Calculated properties

1. Pca2_1 Hf0.5Zr0.5O2 (101) slab in vacuum (8 cation layers), c-axis polarization, alternating hafnium and zirconium planes, uncovered surfaces: r²SCAN+rVV10 (remark: not checked against measurements; the k-mesh can miss a band edge) χ (bulk CBM, P⁺ surface) 1.10 eV, bulk-based EA of the negatively polarized surface 3.22 eV
2. Pca2_1 ZrO2 (111) slab in vacuum (2 cation layers), bulk P along [001], H2O surface density of 4 per 46 Å² on each of the two faces: one-shot HSE06 on r²SCAN+rVV10 orbitals and geometries (remark: not checked against measurements; some molecules are loosely bound and turn easily; sensitive to the arrangement of H; the k-mesh can miss a band edge) χ (bulk CBM, P⁺ surface) 0.93 eV, bulk-based EA of the negatively polarized surface 1.23 eV
3. M-phase (P21/c) HfO2 (010) film with 6 layers of metal ions and vacuum on both sides, +1.5% in-plane biaxial strain, unpassivated: one-shot HSE06 on r²SCAN+rVV10 orbitals and geometries (remark: not checked against measurements; the k-mesh can miss a band edge) E_ea relative to the bulk conduction-band edge (mean of both sides) 3.18 eV